Calculated properties

Task: estimate the result of a mean-field microkinetic model on rev-vdW-DF2 (worse than guessing on published processes) for thermal ALD of CoSi2 on Si-terminated CoSi2(111) from Co(Me-amd)2, then SiH2I2 (doses: 10 Pa for 2 s then 100 Pa for 10 s, with 5 s purges, Me-amd: N,N'-dimethylacetamidinate) (remark: this model missed its lab check; growth from the precursor alone may be false; the precursor already loosens a ligand as it lands; the model has no sink for the precursor's carbon, so any that stays limits growth; no growth of CoSi2, with solid C favoured; that may be false, as this functional puts deposition too far uphill).
Answer: net Co GPC at 100 °C 0.00 atoms/nm² and net Si GPC at 100 °C 0.00 atoms/nm²